## gaseous Fe(C4H6)(CO)⁻, quartet, anion of: (butadiene)(carbonyl)iron
ωB97X-D3(BJ) results
Hirshfeld charge on the Fe atom: 0.03 e
Hirshfeld charge on the butadiene ligand: -0.72 e
Hirshfeld charge on the carbonyl ligand: -0.31 e
Hirshfeld spin population on the Fe atom: 3.02
Hirshfeld spin population on the butadiene ligand: 0.18
Hirshfeld spin population on the carbonyl ligand: -0.19

## gaseous Fe(C2H4)(CO)3, name: tricarbonyl(ethylene)iron
ωB97X-D3(BJ) results
remark: a ground state's spin is unsure
Hirshfeld charge on the Fe atom: 0.01 e
Hirshfeld charge on the ethylene ligand: 0.07 e
least positive Hirshfeld charge on one carbonyl ligand: -0.05 e
most positive Hirshfeld charge on one carbonyl ligand: -0.02 e
Hirshfeld spin population on the Fe atom: 1.83
Hirshfeld spin population on the ethylene ligand: 0.12

## gaseous Fe(CO)(NO)⁺, triplet, cation of: carbonyl(nitrosyl)iron
ωB97X-D3(BJ) results
remark: a ground state's spin is unsure
Hirshfeld charge on the Fe atom: 0.58 e
Hirshfeld charge on the carbonyl ligand: 0.28 e
Hirshfeld charge on the nitrosyl ligand: 0.14 e
Hirshfeld spin population on the Fe atom: 2.95
Hirshfeld spin population on the carbonyl ligand: 0.04
Hirshfeld spin population on the nitrosyl ligand: -0.98

## gaseous FeI2(CO)⁻, quartet, anion of: carbonyldiiodoiron
ωB97X-D3(BJ) results
Hirshfeld charge on the Fe atom: 0.07 e
Hirshfeld charge on each I atom: -0.44 e
Hirshfeld charge on the carbonyl ligand: -0.18 e
Hirshfeld spin population on the Fe atom: 3.04
Hirshfeld spin population on each I atom: 0.08
Hirshfeld spin population on the carbonyl ligand: -0.20

## gaseous Fe(CO)4⁺, doublet, cation of: tetracarbonyliron
ωB97X-D3(BJ) results
remark: a ground state's spin is unsure
Hirshfeld charge on the Fe atom: 0.20 e
Hirshfeld charge on each carbonyl ligand: 0.20 e
Hirshfeld spin population on the Fe atom: 1.06
Hirshfeld spin population on each carbonyl ligand: -0.02

## gaseous Fe(CO)4(NH3)⁻, doublet, in loosely held pieces, anion of: amminetetracarbonyliron
ωB97X-D3(BJ) results
Hirshfeld charge on the Fe atom: -0.15 e
Hirshfeld spin population on the Fe atom: 0.83

## gaseous Fe(C4H6)(CO)3, name: (butadiene)tricarbonyliron
ωB97X-D3(BJ) results
Hirshfeld charge on the Fe atom: 0.00 e
Hirshfeld charge on the butadiene ligand: -0.01 e
least positive Hirshfeld charge on one carbonyl ligand: -0.01 e
most positive Hirshfeld charge on one carbonyl ligand: 0.01 e

## gaseous FeBr2(CO)⁻, quartet, anion of: dibromo(carbonyl)iron
ωB97X-D3(BJ) results
Hirshfeld charge on the Fe atom: 0.11 e
Hirshfeld charge on each Br atom: -0.45 e
Hirshfeld charge on the carbonyl ligand: -0.21 e
Hirshfeld spin population on the Fe atom: 3.08
Hirshfeld spin population on each Br atom: 0.08
Hirshfeld spin population on the carbonyl ligand: -0.24